Computed values

Calculations on RbInClBr in P4mm with DFT-PBEsol yield an E_f of -1.29 eV per atom.
With DFT-PBE, we obtain for tetragonal Ba₂SnTiO₆ in P4mm a volume per atom of 13.9 Å³ per atom.